DFT results

We ran GGA-PBEsol on a thin (101)-oriented layer of Nb2Cu (ca. 8 Å thick, outermost copper exchanged for nickel) and found that its mean nearest-neighbour (NN) spacing is 2.529 Å, its thickness excluding van der Waals radii is 6.024 Å and its dNN between a substituted site and the rest of the film is 2.456 Å.

When a (10-10) film of Ni2Zn2Ge (about 14 Å thick (on the ordered crystal's own axes), with Pd for the outermost Ni) is calculated with GGA-PBEsol, the mean nearest-neighbour (NN) spacing is 2.399 Å, the thickness excluding van der Waals radii is 12.77 Å and the dNN between a substituted site and the rest of the film is 2.391 Å.

When the (11-20) surface of LiCeCu2P2 (space group P-3m1) (5.9 Å film) is calculated with GGA-PBEsol, the mean nearest-neighbour (NN) spacing is 2.419 Å, the film thickness t from the outermost nuclear positions is 4.103 Å and the separation of the closest pair of atoms is 2.263 Å.

We ran GGA-PBEsol on a thin (001)-oriented layer of indium(II) iodide (ca. 11 Å thick, outermost iodine exchanged for bromine) and found that its mean nearest-neighbour (NN) spacing is 2.767 Å, its thickness excluding van der Waals radii is 9.460 Å and its dNN between a substituted site and the rest of the film is 2.528 Å.

When the (100) facet of Ca3Pt2Au (space group Cmmm) (film 7.4 angstroms in thickness) is calculated with r²SCAN, the mean nearest-neighbour (NN) spacing is 2.958 Å, the film thickness t from the outermost nuclear positions is 5.269 Å and the separation of the closest pair of atoms is 2.897 Å.

We ran r²SCAN on the (0001) facet of MoPd2 (space group R-3m) (film 13.4 angstroms in thickness) and found that its mean nearest-neighbour (NN) spacing is 2.723 Å, its film thickness t from the outermost nuclear positions is 11.19 Å and its separation of the closest pair of atoms is 2.714 Å.

When a freestanding sheet of Pt3TeS5 (space group Cm) (layer number N = 1) is calculated with r2SCAN+D3(BJ), the mean nearest-neighbour (NN) spacing is 2.409 Å, the thickness excluding van der Waals radii is 2.913 Å, the cell length a is 3.588 Å and the unit-cell parameter b is 18.65 Å.

We ran r²SCAN on the (100) facet of RbCrI3 (space group C2/m) (film 6.8 angstroms in thickness) (remark: doubtful: the cell's symmetry or starting geometry may have kept it from a lower structure) and found that its mean nearest-neighbour (NN) spacing is 3.025 Å, its film thickness t from the outermost nuclear positions is 4.232 Å and its separation of the closest pair of atoms is 2.771 Å.